We ran PBEsol on Ga substituting for In in Nb3In [Pm-3n] (1 in 8) and found that its density of states within about 0.4 eV of the Fermi level is 1.285 states/eV per atom.
We ran HSE06 on niobium incorporated on the molybdenum sublattice (site 2 of 2) in Mo2S8TaV [Pmm2] (1 of 4 replaced) and found that its density of states within about 0.4 eV of the Fermi level is 0.321 states/eV per atom.
We ran r²SCAN+rVV10 on zinc incorporated on the nickel sublattice (site 1 of 4) in Ge3Ni4SiTi4 [Pm] (1 of 8 replaced) and found that its density of states within about 0.4 eV of the Fermi level is 0.543 states/eV per atom.
We ran r2SCAN on Ga3O6Ti [R3] and found that its density of states within about 0.4 eV of the Fermi level is 0.267 states/eV per atom, its spin polarisation near the Fermi level is 98.39 %, its largest spin moment on one atom is 0.869 μB and its energy of mixing from Ga2O3 and Ti2O3 in the R-3c structure is 65.14 meV/atom.
We ran MS-B86bl on CaCu2O3 [Pmmn] and found that its density of states within about 0.4 eV of the Fermi level is 0.274 states/eV per atom.
We ran r2SCAN on manganese incorporated on the nickel sublattice in AlCuNiPt [Pmmm] (1 of 8 replaced) and found that its density of states within about 0.4 eV of the Fermi level is 0.317 states/eV per atom, its spin polarisation near the Fermi level is -13.88 %, its net spin moment of the cell is 4.201 μB and its largest spin moment on one atom is 3.898 μB.
We ran vdW-DF2 on a neutral palladium monovacancy (site 3 of 4) in Pd9Ta2V [P4/mmm] (24 atoms per supercell) (remark: not the ground state) and found that its density of states within about 0.4 eV of the Fermi level is 0.888 states/eV per atom, its spin polarisation near the Fermi level is 43.86 %, its net spin moment of the cell is 6.091 μB and its largest spin moment on one atom is 2.199 μB.
We ran mTASK on Ni3C [R-3c] and found that its density of states within about 0.4 eV of the Fermi level is 0.534 states/eV per atom.